Formula, Case, Theory, Remark, Sphere-integrated spin magnetization of the escaping fragment at 20.8 fs [μ_B], Sphere-integrated spin magnetization of the escaping fragment at 43.3 fs [μ_B], Sphere-integrated spin magnetization of the escaping fragment at 71.8 fs [μ_B], Sphere-integrated spin magnetization of the escaping fragment at 103.3 fs [μ_B], Sphere-integrated spin magnetization of the escaping fragment at 140.8 fs [μ_B], Sphere-integrated spin magnetization of the escaping fragment at 184.3 fs [μ_B]
"rearranged form of amorphous HfO2 with F, then modified (added HF: 1.7 per nm²)", "recoil ejection of HfF5 from the surface, kick along the outward normal to the group HfF5 as a whole with ligands that it shared with its neighbours, which has 1 Hf-O and 4 F-Hf bonds to the surface and whose Hf lies 1.84 Å below the highest atom, 1.19 nm² cell at 0 K, one trajectory after a recoil of 10.25 eV, the departing fragment being the kicked atoms with any ligands that hung on them, less any that have broken away", r²SCAN molecular dynamics, "may be off, as the trajectory didn't conserve energy well; a learned potential made the glass", 0.00, 0.00, 0.00, 0.00, 0.00, 0.00